Positive charge carriers (holes) in RbBe$_{2}$(BO$_{3}$)F$_{2}$ (R32) was studied in r²SCAN with spin–orbit coupling, where its Seebeck coefficient at 600 K (doping 1e+18 per cm³) equals 790 μV/K, its Seebeck coefficient at 600 K (doping 1e+19 per cm³) equals 592 μV/K, its Seebeck coefficient at 600 K (doping 1e+20 per cm³) equals 394 μV/K and its Seebeck coefficient at 600 K (doping 1e+21 per cm³) equals 198 μV/K. Free carriers (electrons) in B3 MgS was studied in r²SCAN with spin–orbit coupling, where its Seebeck coefficient at 600 K (doping 1e+18 per cm³) equals -468 μV/K, its Seebeck coefficient at 600 K (doping 1e+19 per cm³) equals -282 μV/K, its Seebeck coefficient at 600 K (doping 1e+20 per cm³) equals -158 μV/K and its Seebeck coefficient at 600 K (doping 1e+21 per cm³) equals -61 μV/K. Within HSE06 with spin–orbit coupling, holes in Ca4PdO6 (R-3c) is found to have a Seebeck coefficient at 600 K (doping 1e+18 per cm³) of 813 μV/K, a Seebeck coefficient at 600 K (doping 1e+19 per cm³) of 615 μV/K, a Seebeck coefficient at 600 K (doping 1e+20 per cm³) of 417 μV/K and a Seebeck coefficient at 600 K (doping 1e+21 per cm³) of 221 μV/K. Within HSE06 with spin–orbit coupling, free carriers (electrons) in calcite-type InBO$_{3}$ (R-3c) is found to have a Seebeck coefficient at 600 K (doping 1e+18 per cm³) of -484 μV/K, a Seebeck coefficient at 600 K (doping 1e+19 per cm³) of -289 μV/K and a Seebeck coefficient at 600 K (doping 1e+20 per cm³) of -117 μV/K. Free carriers (electrons) in Te$_{2}$O$_{5}$ (P2$_{1}$) was studied in r²SCAN with spin–orbit coupling, where its Seebeck coefficient at 600 K (doping 1e+18 per cm³) equals -634 μV/K, its Seebeck coefficient at 600 K (doping 1e+19 per cm³) equals -436 μV/K, its Seebeck coefficient at 600 K (doping 1e+20 per cm³) equals -243 μV/K and its Seebeck coefficient at 600 K (doping 1e+21 per cm³) equals -75 μV/K. Free carriers (electrons) in β-CaGe$_{2}$ was studied in HSE06 with spin–orbit coupling, where its Seebeck coefficient at 600 K (doping 1e+18 per cm³) equals -63 μV/K, its Seebeck coefficient at 600 K (doping 1e+19 per cm³) equals -64 μV/K, its Seebeck coefficient at 600 K (doping 1e+20 per cm³) equals -69 μV/K and its Seebeck coefficient at 600 K (doping 1e+21 per cm³) equals -69 μV/K. Within HSE06 with spin–orbit coupling, positive charge carriers (holes) in Ag$_{3}$TaSe$_{2}$S$_{2}$ (Cmm2) is found to have a Seebeck coefficient at 600 K (doping 1e+18 per cm³) of 642 μV/K, a Seebeck coefficient at 600 K (doping 1e+19 per cm³) of 446 μV/K, a Seebeck coefficient at 600 K (doping 1e+20 per cm³) of 264 μV/K and a Seebeck coefficient at 600 K (doping 1e+21 per cm³) of 115 μV/K. Positive charge carriers (holes) in BaSn$_{3}$O$_{4}$ (P-62c) was studied in r²SCAN with spin–orbit coupling, where its Seebeck coefficient at 600 K (doping 1e+18 per cm³) equals 651 μV/K, its Seebeck coefficient at 600 K (doping 1e+19 per cm³) equals 453 μV/K, its Seebeck coefficient at 600 K (doping 1e+20 per cm³) equals 258 μV/K and its Seebeck coefficient at 600 K (doping 1e+21 per cm³) equals 89 μV/K. Free carriers (electrons) in halite (NaCl) was studied in r²SCAN with spin–orbit coupling, where its Seebeck coefficient at 600 K (doping 1e+18 per cm³) equals -468 μV/K, its Seebeck coefficient at 600 K (doping 1e+19 per cm³) equals -273 μV/K and its Seebeck coefficient at 600 K (doping 1e+20 per cm³) equals -106 μV/K. Within HSE06 with spin–orbit coupling, holes in Hg$_2$Ge$_2$AsP$_3$ (C2) is found to have a Seebeck coefficient at 600 K (doping 1e+18 per cm³) of 493 μV/K, a Seebeck coefficient at 600 K (doping 1e+19 per cm³) of 314 μV/K, a Seebeck coefficient at 600 K (doping 1e+20 per cm³) of 169 μV/K and a Seebeck coefficient at 600 K (doping 1e+21 per cm³) of 75 μV/K. Within r²SCAN with spin–orbit coupling, positive charge carriers (holes) in LiSmCu$_{2}$P$_{2}$ (P-3m1) (remark: The undoped crystal's own electrons and holes change the coefficient by 10 μV/K or more up to 10²¹ per cm³ at 300 K, up to 10²¹ at 600 K and up to 10²¹ at 900 K, and the second set's often at heavier doping and lower temperature too. Those values, of which some even have their sign reversed, hang on the overlap, and on giving electrons and holes the same relaxation time. r2SCAN can close a real gap. In the DFT code and without spin-orbit coupling, HSE06 gives these bands no gap) is found to have a Seebeck coefficient at 600 K (doping 1e+18 per cm³) of -6 μV/K, a Seebeck coefficient at 600 K (doping 1e+19 per cm³) of -6 μV/K, a Seebeck coefficient at 600 K (doping 1e+20 per cm³) of -3 μV/K and a Seebeck coefficient at 600 K (doping 1e+21 per cm³) of 24 μV/K. Positive charge carriers (holes) in OsGe$_{2}$ (C2/m) was studied in HSE06 with spin–orbit coupling, where its Seebeck coefficient at 600 K (doping 1e+18 per cm³) equals 110 μV/K, its Seebeck coefficient at 600 K (doping 1e+19 per cm³) equals 193 μV/K, its Seebeck coefficient at 600 K (doping 1e+20 per cm³) equals 219 μV/K and its Seebeck coefficient at 600 K (doping 1e+21 per cm³) equals 81 μV/K.